Computed values

Crystal & Space group & Case & Theory & n(589 nm) with SOC (for ħω < direct E$_{g}$) & Refractive-index anisotropy Δn at 589 nm (when below the direct energy gap, including spin-orbit effects) \\
\hline
SeBr2Cl2 & I-42m & gap: HSE06, wavelength: 589, thickness: 500 & r²SCAN with spin-orbit coupling, by independent particles and with the shift to HSE06's gap, at 589 nm & 2.50 & 0.212 \\